1. W4Ta3GeSi13 (space group I4mm, No. 107), (001) slab: r2SCAN+rVV10 surface energy 2.09 J/m2
2. Mn9Nd7O28 (space group Pm, No. 6): r2SCAN+U volume 11.7 Å³/atom
3. AlInZnGeSb4 (space group I-4, No. 82), (102) slab: r2SCAN meta-GGA surface energy 0.56 J/m2
4. MnCaB4 (space group Cmmm, No. 65): r2SCAN meta-GGA shear modulus 181 GPa, Young's modulus 399 GPa
5. NiMoLi6As4 (space group I222, No. 23): r2SCAN+rVV10 calculated least direct gap 0.53 eV
6. FeBi25O39 (space group P1, No. 1), (100) slab: r2SCAN+U surface energy 0.53 J/m2
7. SnTa2MoS6 (space group P6322): DFT (PBEsol) shear modulus 48 GPa, Young's modulus 118 GPa
8. Ni8FeHo6CaSb8 (space group F-43m, No. 216): r2SCAN meta-GGA bulk modulus 96 GPa